Simulation summary

Formula; Symmetry; Case; Theory; Remark; Result; measured
N2RuTa; P-3m1; -; DFT-PBE; -; energy of formation -0.2 eV per atom; -
cubic K2SnBr6; Fm-3m; -; HSE06@PBE; -; calculated smallest direct gap 2.213 eV; -
CIn2Mn6N; P4/mmm; -; DFT-PBE; -; "density of states within about 0.2 eV of the Fermi level 0.811 states/eV per atom; spin polarisation near the Fermi level -21.16 %; largest spin moment on one atom 1.509 μB"; -
O3PrV; Pm-3m; -; DFT-HSE06; -; calculated band gap 0.0 eV; -
titanium orthosilicate (TiSiO4); Cmmm; (001)-plane biaxial strain: -1%; DFT-PBE; -; "energy relative to the unstrained cell 2.707 meV/atom; mean in-plane stress, positive in tension -4.316 GPa"; -
FeNi3; C2/m; -; DFT-PBE; -; "density of states within about 0.2 eV of the Fermi level 1.208 states/eV per atom; mean Fermi velocity 2.549 10⁵ m/s; spin polarisation near the Fermi level -72.99 %; largest spin moment on one atom 2.803 μB"; FeNi3 (Cu3Au type, Pm-3m): ordered moment = 2.97 μB (for Fe, ordered, neutron diffraction)
CuNiRu; P3m1; -; SevenNet-0 (machine-learned potential); -; "shear modulus (Hill average) 48.01 GPa; Young's modulus (Hill average) 131.1 GPa; elastic constant C11 239.3 GPa; elastic constant C12 152.2 GPa; elastic constant C13 100.2 GPa; elastic constant C33 281.1 GPa"; -
In5P4As; I-4m2; +0.75% biaxial strain in the (001) plane; PBE+D4; -; volume 27 Å³ per atom; -
Ag2WO4; Fd-3m; -; DFT-PBEsol; -; "mean electronic relative permittivity 5.067; lowest optical phonon at the zone centre (negative if imaginary) 45.59 cm⁻¹"; -
GeLiO5Ta; C2/c; uniaxial strain ∥ [010]: +2.4%; GLLB-SC; doubtful; hole mass (harmonic mean over directions) 4.157 m_e; -
Al2CoRu; Fm-3m; -; MACE-MPA-0 (machine-learned potential); -; "longitudinal speed of sound in a polycrystal 7.232 km/s; transverse speed of sound in a polycrystal 4.201 km/s; elastic Debye temperature 596.2 K"; -
AgCuPd2; C2/m; -; DFT-PBE; -; "transverse speed of sound in a polycrystal 2.115 km/s; elastic Debye temperature 286.3 K"; -